Calculated properties

Q: What does DFT-r2SCAN give for zircon-type CrYO4?
A: The magnetization M is 0.17 μB per atom.

Q: What does r2SCAN+U give for NiZnSrO3 (#26)?
A: The V/N is 12.1 Å^3/atom.

Q: What does DFT-HSE06 give for NiO (Fm-3m)?
A: The magnetization M is 0.00 μB per atom.

Task: estimate the DFT-HSE06 result for CuMoAsS (#160).
Answer: computed E_gap 0.71 eV

Q: What does DFT-r2SCAN give for Ni3V5Hf2 (#10)?
A: The V/N is 14.0 Å^3/atom.

Q: What does DFT-r2SCAN give for a (211)-oriented ScAg8K5F32 surface (#89) (remark: perhaps lowered by a distortion)?
A: The surface energy per unit area is 0.31 J/m^2.

Task: estimate the DFT-r2SCAN result for AlZnGeN3 (#9).
Answer: magnetization M 0.00 μB per atom

Task: estimate the PBEsol+DMFT at 600 K with a fixed double counting, paramagnetic result for Co7PtB (F-43m) (double counting: fixed, bands: pbesol, kelvin: 600).
Answer: charge gap of the paramagnetic DMFT solution 0.0 eV, mass enhancement m*/m from DFT+DMFT 2.25, electronic specific heat coefficient γ per formula unit from dynamical mean-field theory 146.0 mJ/(mol K²), DMFT long-time local moment along one axis in the paramagnetic state, maximum over sites 1.32 μB and maximum DMFT instantaneous local moment √⟨m_z²⟩ 1.81 μB

Task: estimate the DFT-PBEsol result for Fe3AgAl2B3 (Cmcm).
Answer: heat of formation -0.38 eV atom⁻¹

Task: estimate the r2SCAN+U result for a (100)-oriented V2SiO4 surface (#227) (remark: may be polar).
Answer: surface energy per unit area 1.73 J/m^2

Q: What does DFT-PBEsol give for AlGaPt (#216)?
A: The shear modulus of elasticity is 32 GPa and the Young's modulus E is 89 GPa.

Q: What does DFT-r2SCAN give for ordered CrSn0.5Ge0.5 (#51)?
A: The magnetization M is 0.00 μB per atom.